Computed values

Q: What does DFT-PBEsol give for UBi2O6 in #164?
A: The formation energy per atom is -2.1 eV/atom.

Task: estimate the DFT (r2SCAN) result for TaW2 in #12.
Answer: formation energy per atom -0.1 eV/atom

Q: What does MACE-MPA-0+D3(BJ) (machine-learned potential) give for cubic Y2O3 in Ia-3?
A: The formation energy per atom is -3.8 eV/atom.
Experimentally, it has a formation enthalpy of -440 kcal/mol, or -3.82 eV/atom (298 K).

Q: What does AM05 give for BaPbAl4S8 in P422?
A: The formation energy per atom is -1.2 eV/atom.

Q: What does PET-OMat-S (machine-learned potential) give for Cu3In in #194?
A: The formation energy per atom is 0.0 eV/atom.

Task: estimate the DFT-PBEsol result for Sr2Mn4Si3Ge in Amm2.
Answer: formation energy per atom -0.3 eV/atom

Q: What does MACE-MPA-0 (machine-learned potential) give for V7Si in #139?
A: The formation energy per atom is -0.2 eV/atom.

Task: estimate the DFT (r2SCAN) result for Sr4SiGe3F4 in #6.
Answer: formation energy per atom -2.4 eV/atom

Task: estimate the DFT (r2SCAN) result for Ga2SiTe in I-42d.
Answer: formation energy per atom -0.2 eV/atom

Q: What does r²SCAN+SOC give for V2MoB4 in #71 (remark: doubtful: it includes the strain energy of another functional's geometry)?
A: The formation energy per atom is -0.7 eV/atom.

Q: What does r²SCAN+D3(BJ) give for PtTa2S4Se2 in #12?
A: The formation energy per atom is -1.0 eV/atom.

Q: What does DFT-PBEsol give for cubic perovskite barium ruthenate in #221 (remark: doubtful)?
A: The formation energy per atom is -1.8 eV/atom.